formula & system & theory & remark & result \\
\hline
β-Si3N4(0001) functionalized with Si-H (6.0 nm⁻²) and NH (6.0 nm⁻²) & reaction N-H* + HfCp(NMe2)3 → N-Hf(C5H5)(NMe2)2* + HNMe2 (HfCp(NMe2)3 = (cyclopentadienyl)tris(dimethylamido)hafnium), surface cell area 1.50 nm² & ωB97M-V//r2SCAN+rVV10 & not checked against measurements; the gaseous product is hardly bound there & adsorbed-product state energy with respect to the isolated reactants 0.30 eV \\
amorphous HfO2 with 6.7 OH per nm² & reaction [C4H9S]* + InMe3 → Me* + [C4H9S]InMe2 (InMe3 = trimethylindium) at a full inhibitor layer of butanethiol (bound by BuSH + OH* → C4H9S* + H2O; 3.3 per nm²), less one molecule per cell,, 1.19 nm² cell & rev-vdW-DF2//r2SCAN+rVV10 & not checked against measurements; one patch of a glass that a learned potential made & overall reaction energy, separated reactants to separated products 1.64 eV \\
clean TiN(100) surface & reaction [C2H5S2]* + Ru(tmm)(CO)3 → [C2H5S2]Ru(tmm)(CO)2* + CO (Ru(tmm)(CO)3 = tricarbonyl(trimethylenemethane)ruthenium) at a full inhibitor layer of 1,2-ethanedithiol (bound by ethanedithiol → C2H5S2* + ½ H2; 3.4 per nm²), less one molecule per cell,, surface cell area 1.78 nm² & r2SCAN+rVV10 & not checked against measurements; other bonds change too; the reference layer relaxed to a lower form & adsorbed-product state energy with respect to the isolated reactants -0.17 eV; overall reaction energy, separated reactants to separated products 0.05 eV \\
clean W(110) & reaction MoO2(acac)2 → C10H13MoO6* + H* (by C-H scission; MoO2(acac)2 = bis(acetylacetonato)dioxomolybdenum) at a full inhibitor layer of aniline (bound by aniline → C6H6N* + ½ H2; 2.7 per nm²), surface cell area 1.48 nm² & optB88-vdW//r2SCAN+rVV10 & not checked against measurements; a product has no bond to the surface, and might desorb & adsorbed-product state energy with respect to the isolated reactants -1.36 eV \\
methyl-functionalized amorphous SiO2 (model of SiOCH) with 2.8 Si-CH3/nm² and 1.4 OH/nm² & reaction O-H* + Ir(MeCp)(chd) → O-Ir(chd)* + MeCpH (Ir(MeCp)(chd) = (1,3-cyclohexadiene)(methylcyclopentadienyl)iridium), surface cell area 1.45 nm² & HSE06-D3(BJ)//r2SCAN+rVV10 & not checked against measurements; one patch of a glass that a learned potential made; the slab may have a lower form & adsorbed-product state energy with respect to the isolated reactants 0.09 eV; overall reaction energy, separated reactants to separated products 1.42 eV; annealed-surface reaction energy, separated reactants to separated products 1.21 eV; reaction energy for desorption of the gaseous product 1.33 eV \\
bare Ru(10-10) & reaction [C6H6N]* + MoCl5 → Cl* + [C6H6N]MoCl4* at a full inhibitor layer of aniline (bound by aniline → C6H6N* + ½ H2; 3.3 per nm²), 0.92 nm² cell & r2SCAN+rVV10 & not checked against measurements; r2SCAN+rVV10's magnetism here may be an artefact & adsorbed-product state energy with respect to the isolated reactants -1.84 eV \\